SevenNet-0 (machine-learned potential) run on tetragonal CaNb2Se6 (space group P42/mnm, No. 136) finished: volume = 27 Å³ per atom
CHGNet 0.3.0 (machine-learned potential) run on Fe3Si (space group Pm-3m) finished: bulk modulus = 64 GPa
MACE-MPA-0+D3(BJ) (machine-learned potential) run on tetragonal Ba2TiPbO6 (space group P4/mmm, No. 123) finished: elastic constant C44 = 74.12 GPa, Poisson's ratio (Hill average) = 0.264, longitudinal speed of sound in a polycrystal = 5.807 km/s, transverse speed of sound in a polycrystal = 3.289 km/s, elastic Debye temperature = 447.6 K
r2SCAN run on monoclinic ordered CoGe0.125Si0.875 (space group Cm, No. 8) finished: density of states within about 0.4 eV of the Fermi level = 0.285 states/eV per atom, spin polarisation near the Fermi level = -6.99 %, largest spin moment on one atom = 0.551 μB
GW (G0W0 from PBEsol) run on rhombohedral ordered In0.5GaAl0.5O3 (space group R3, No. 146) finished: calculated smallest direct gap = 4.685 eV
PBEsol run on trigonal LaYIn2O6 (space group P3m1, No. 156), under an applied pressure of 3 GPa finished: hole mass (harmonic mean over directions) = 4.304 m_e
LAK run on Nb2CN (space group P-3m1), +1% biaxial strain in the (0001) plane finished: volume = 11 Å³ per atom
PET-MAD-S 1.6+D3(BJ) (machine-learned potential) run on BeGeS3 (space group R3m) finished: volume = 19 Å³ per atom
HSE06@PBE run on monoclinic ordered Sn0.25Ge0.5Si0.25O2 (space group C2/m, No. 12), uniaxial strain ∥ [001]: -0.5% finished: calculated band gap = 3.7 eV
GLLB-SC run on GaAlAs2 (space group P3m1) finished: hole mass (harmonic mean over directions) = 0.229 m_e
MACE-MPA-0+D3(BJ) (machine-learned potential) run on orthorhombic ordered W0.5Mo0.5S1.5Te0.5 (space group Imm2, No. 44) finished: formation energy = -0.7 eV per atom
MS2 run on TaTe2, 2D form finished: density of states within about 0.2 eV of the Fermi level = 0.658 states/eV per atom
rev-vdW-DF2 run on NiSiF6 (space group P4/mmm) finished: calculated band gap = 0.0 eV
PBEsol run on cubic ZrO2 finished: shear modulus (Hill average) = 128.8 GPa, Young's modulus (Hill average) = 334.3 GPa, elastic constant C11 = 568.9 GPa, elastic constant C12 = 129.2 GPa, elastic constant C44 = 88.63 GPa [experiment: Young's modulus = 210 GPa (cubic), C11 = 410 GPa (cubic, single crystal), C12 = 110 GPa (cubic, single crystal), C44 = 60 GPa (cubic, single crystal, Y2O3-stabilised, 4-20 wt% Y2O3); ZrO2 (monoclinic, P21/c): shear modulus = 96.5 GPa]
LDA run on rhombohedral ordered ZnSn0.5Ge0.5O3 (space group R3, No. 146), biaxially strained by +3% in the (0001) plane finished: calculated band gap = 0.7 eV
PBE run on cubic CaMgRb2F6 (space group Fm-3m, No. 225), uniaxial strain ∥ [001]: +1% finished: energy relative to the unstrained cell = 0.317 meV/atom, uniaxial stress, positive in tension = 0.865 GPa